Computed values

Compound & Symmetry & Functional & Remark & Mixing energy relative to Zr2Si2TeSe and Zr2Si2TeS in the P4mm structure [meV atom⁻¹] \\
\hline
Zr4Si4Te2SeS & I4mm, No. 107 & optB88-vdW & doubtful: it includes the strain energy of another functional's geometry & 2.397 \\